Simulation summary

r²SCAN run on RhGa4Al in I4/mcm finished: cell volume per atom = 16.5 Å³/atom
r2SCAN+rVV10 run on PdO2 in R-3m finished: cell volume per atom = 13.0 Å³/atom